LaPtPdGa2 (space group Cmme, orthorhombic), Ag dopant on a Pt site, 1 out of 6; r2SCAN; density of states within about 0.4 eV of the Fermi level 0.585 states/eV per atom